DFT results

* Ni8RuS8 (nickel ruthenium sulfide) (#225): r2SCAN meta-GGA nearest neighbours (Ni–S) 2.13 Å, nearest neighbours (Ru–S) 2.39 Å
* La2Y2S3 (lanthanum yttrium sulfide) (#12): r²SCAN+rVV10 reflectance (450 nm) 32 %, reflectance (550 nm) 49 %, reflectance (633 nm) 60 %, reflectance (650 nm) 61 %
* NiAu5In4 intermetallic (#12): r2SCAN meta-GGA plasma frequency 5.50 eV, rms Fermi velocity 7.84 ×10⁵ m/s, resistivity times mean free path 14.2 ×10⁻¹⁶ Ω m², lowest plasma frequency 4.80 eV, highest plasma frequency 6.38 eV, resistivity times mean free path along best axis 11.2 ×10⁻¹⁶ Ω m²
* KSr2BiF8 (potassium strontium bismuth fluoride) (#139): r²SCAN shifted to the HSE06 gap + SOC refractive index at 589 nm (across c) 1.59, refractive index at 589 nm (along c) 1.60